Q: What does rSCAN give for CdAl in R-3m (remark: doubtful)?
A: The mean carrier speed at the Fermi energy is 14.37 10⁵ m/s.

Q: What does GGA-PBE give for Sb in Pm-3m (at 8 GPa)?
A: The mean carrier speed at the Fermi energy is 16.61 10⁵ m/s.

Task: estimate the LDA result for ordered HfSi0.5Ge0.5 in Pmmm (remark: doubtful).
Answer: mean carrier speed at the Fermi energy 4.620 10⁵ m/s

Q: What does r²SCAN give for Heusler Co2FeIn in Fm-3m?
A: The mean carrier speed at the Fermi energy is 3.755 10⁵ m/s and the maximum site-projected spin moment is 3.037 μB.

Q: What does r²SCAN+rVV10 give for Ag2InSn in Cmmm (+1% biaxial strain in the (010) plane)?
A: The mean carrier speed at the Fermi energy is 11.80 10⁵ m/s.

Task: estimate the GGA-PBEsol result for TaTiIr2 in P4/mmm (remark: doubtful).
Answer: mean carrier speed at the Fermi energy 4.045 10⁵ m/s

Q: What does PBE+D3(BJ) give for Ag2Hg in P6/mmm (on the lattice of Ag2Bi) (remark: doubtful)?
A: The mean carrier speed at the Fermi energy is 10.31 10⁵ m/s.

Task: estimate the rev-vdW-DF2 result for ThZn2 in P6/mmm (remark: doubtful).
Answer: mean carrier speed at the Fermi energy 3.264 10⁵ m/s

Task: estimate the GGA-PBEsol result for NiCu in Pm-3m.
Answer: mean carrier speed at the Fermi energy 2.180 10⁵ m/s, G_VRH 43.60 GPa, E_VRH 121.6 GPa, maximum site-projected spin moment 0.159 μB, energy relative to the CuPt-type phase 78.09 meV per atom and Poisson's ratio (Hill) 0.395
As measured, Cu0.5Ni0.5 (alloy, Fm-3m) has a Young's modulus of 200 GPa (film, homogeneous annealed foil, (111) texture, in-plane, microtensile test).

Task: estimate the r²SCAN+D3(BJ) result for SnBiBr in P3m1.
Answer: mean carrier speed at the Fermi energy 3.521 10⁵ m/s

Q: What does GGA-PBEsol give for CdFeOS in R3m (-1% strain applied along the [0001] axis)?
A: The mean carrier speed at the Fermi energy is 1.828 10⁵ m/s, the spin polarisation near the Fermi level is -56.09 %, the maximum site-projected spin moment is 3.282 μB, the energy difference ΔE with respect to the unstrained lattice is 0.211 meV per atom and the uniaxial stress (tension positive) is -0.677 GPa.

Q: What does r²SCAN+rVV10 give for TiNbRu2 in Fm-3m?
A: The mean carrier speed at the Fermi energy is 3.452 10⁵ m/s.

Task: estimate the PBE+D3 result for InAlAsN in Pmm2 ((001)-plane biaxial strain: +1.5%).
Answer: mean carrier speed at the Fermi energy 7.306 10⁵ m/s

Task: estimate the GGA-PBE result for WC-type VN in P-6m2.
Answer: mean carrier speed at the Fermi energy 2.422 10⁵ m/s

Task: estimate the RPBE result for Li2PtZn in P4/mmm (remark: doubtful).
Answer: mean carrier speed at the Fermi energy 5.113 10⁵ m/s

Q: What does GGA-PBE give for CoRh in P-6m2?
A: The mean carrier speed at the Fermi energy is 3.521 10⁵ m/s, the spin polarisation near the Fermi level is -19.59 % and the maximum site-projected spin moment is 1.916 μB.

Q: What does LDA give for Eu2HgAl in Fm-3m?
A: The mean carrier speed at the Fermi energy is 4.446 10⁵ m/s and the maximum site-projected spin moment is 7.031 μB.

Task: estimate the GGA-PBE result for B2 TiCu in Pm-3m (CsCl-type starting geometry).
Answer: mean carrier speed at the Fermi energy 3.031 10⁵ m/s, maximum site-projected spin moment 0.631 μB and energy relative to the CuPt-type phase -161.5 meV per atom

Q: What does GGA-PBEsol give for CuIn in P-3m1 (at the lattice parameters of AuIn) (remark: doubtful)?
A: The mean carrier speed at the Fermi energy is 8.491 10⁵ m/s.

Q: What does GGA-PBEsol give for V2MoRu in Fm-3m (at 1.5 gigapascals) (remark: doubtful)?
A: The mean carrier speed at the Fermi energy is 3.137 10⁵ m/s.

Task: estimate the PBE+D3 result for Se in C2/m.
Answer: mean carrier speed at the Fermi energy 6.150 10⁵ m/s

Q: What does PBEsol+SOC give for rock-salt NbN (remark: doubtful)?
A: The mean carrier speed at the Fermi energy is 8.220 10⁵ m/s.

Task: estimate the GGA-PBEsol result for half-Heusler ErNiSb ((001)-plane biaxial strain: -2.25%).
Answer: mean carrier speed at the Fermi energy 0.506 10⁵ m/s, spin polarisation near the Fermi level -92.80 %, maximum site-projected spin moment 2.640 μB and mean in-plane normal stress in the tension-positive convention -5.166 GPa

Task: estimate the MS2 result for TaCo2Ag in P4/mmm.
Answer: mean carrier speed at the Fermi energy 3.907 10⁵ m/s